Q: What does TPSS give for CsBaHgBi (space group No. 216) (on the lattice of RbBaHgBi)?
A: The conduction-band effective mass is 0.16 m_0.